Simulation summary

Task: estimate the r²SCAN result for TiZrSe2Te2 [Pm] (remark: doubtful: it includes the strain energy of another functional's geometry).
Answer: formation energy per atom -1.16 eV/atom

Task: estimate the r2SCAN+D3(BJ) result for the Cl_Se defect (site 1 of 5) in Pt3Hf2Se5Te5 [Cm] (1 of 10 replaced).
Answer: lattice parameter a 32.05 Å, lattice constant b 3.835 Å, length of lattice vector c 6.345 Å, average distance from the impurity site to the 3 nearest atoms 2.753 Å and relative variation of the volume per atom 0.066 %

Q: What does SG4 give for Zn4Si4Bi6SbP [P1]?
A: The cell volume per atom is 27.9 Å^3/atom.

Task: estimate the r²SCAN result for a neutral Ca vacancy (14-fold site) in Ca5InSi2 [Fmmm] (32-atom cell, from the pure elements).
Answer: E_f 1.95 eV

Q: What does PET-OMat-S (machine-learned potential) give for the (11-20) surface of Cd2SnS2Se [P3m1] (4.0 Å film)?
A: The surface formation energy is 0.10 J/m².

Q: What does MGGAC give for a neutral Pd-on-Zn antisite (12-fold site) in Pd2AuZn6 [P-62m] (27-atom cell)?
A: The density of states within about 0.4 eV of the Fermi energy is 0.313 states/eV per atom.

Q: What does HISS give for AcBr2I(010) [Cmcm] (12.2 Å thick layer)?
A: The theoretical smallest direct gap is 4.357 eV.

Q: What does GGA-PBEsol give for the B_Si defect (site 6 of 6) in Si2CGe [Pmm2] (1 of 24 replaced)?
A: The substitutional energy is -0.81 eV.

Q: What does PET-OMAD-S (machine-learned potential) give for ScTe2 [Immm] (remark: without LO-TO splitting)?
A: The highest Γ-point phonon frequency is 234 1/cm.

Q: What does BEEF-vdW give for the N_i^{0} defect in Rh3Ir3Mo2 [P-6m2] (relative to the pure elements, supercell of 24 atoms) (remark: doubtful: it includes the strain energy of another functional's geometry)?
A: The E_f is 2.87 eV.

Q: What does r²SCAN give for CdZnCu4Si2S4Se4 [P1]?
A: The average distance between Cd and its 4 nearest neighbours is 2.580 Å.

Q: What does r2SCAN+D4 give for AgCs4I3 [Cmmm]?
A: The theoretical largest energy gap near the Fermi level is 2.461 eV and the theoretical energy separation between the highest filled and lowest empty states is 2.461 eV.

Task: estimate the GGA-PBEsol result for the Si_Ge^{0} defect (site 5 of 7) in Ge7Si [P21/m] (64-atom supercell, Ge-rich conditions).
Answer: E_f -0.13 eV

Q: What does GW (G0W0 from r2SCAN) give for SnBe2SiAs4 [I-4]?
A: The theoretical largest energy gap near the Fermi level is 1.379 eV and the theoretical energy separation between the highest filled and lowest empty states is 1.379 eV.

Q: What does HSE12s give for Sn4SbAs2(101) [I-42m] (15.7 Å thick layer)?
A: The density of states within about 0.2 eV of the Fermi energy is 0.319 states/eV per atom.

Task: estimate the GGA-PBEsol result for the In_Ag defect (site 3 of 3) in AlCu3Ag3 [R3m] (1 of 12 replaced).
Answer: density of states within about 0.4 eV of the Fermi energy 0.295 states/eV per atom

Q: What does r²SCAN give for the Sb_Pd^{0} defect (site 1 of 5) in Au3Pd12Sb [P4/mmm] (simulation box of 32 atoms)?
A: The mean outward relaxation of the nearest neighbours around the defect is -0.002 Å and the greatest distance moved by any host atom is 0.026 Å.

Task: estimate the r²SCAN result for Be substituting for Si in Bi4Si3O12 [I-43d] (1 in 6).
Answer: substitutional energy 6.02 eV

Q: What does HSE12s give for V substituting for Ti (site 3 of 4) in HfZr3Ti4N8 [R3m] (8.33% V)?
A: The density of states within about 0.4 eV of the Fermi energy is 0.311 states/eV per atom.

Q: What does DFT-LDA give for the Vac_In^{0} defect (site 1 of 7) in GaIn7Te3Se5 [P3m1] (simulation box of 48 atoms)?
A: The theoretical energy separation between the highest filled and lowest empty states is 0.000 eV.

Task: estimate the SOGGA result for the Vac_Al^{0} defect (site 1 of 3) in AlCu2Ti [P4mm] (relative to the pure elements, supercell of 48 atoms) (remark: doubtful: it includes the strain energy of another functional's geometry).
Answer: E_f 2.38 eV

Q: What does GGA-PBEsol give for FeCuMnGe3 [Imma]?
A: The net magnetization is 0.28 μ_B/atom.

Task: estimate the HSE result for Ga substituting for Si in Mn2AlSi [P4/mmm] (1 in 8).
Answer: density of states within about 0.4 eV of the Fermi energy 0.392 states/eV per atom, near-EF spin polarization -44.93 %, total magnetic moment per cell 46.86 Bohr magnetons and maximum atom-resolved spin moment 3.129 Bohr magnetons

Q: What does rev-vdW-DF2 give for In4Sr2O7N [P1] (near configuration) (remark: doubtful: it includes the strain energy of another functional's geometry)?
A: The energy of the pair relative to the two isolated defects is -0.132 eV.